First-principles data

CCO adsorbed on the Cu(111) surface; rev-vdW-DF2; shortest bond from adsorbate C to surface Cu 1.95 Å; C-C bond length within the adsorbate 1.32 Å; C-O bond length within the adsorbate 1.17 Å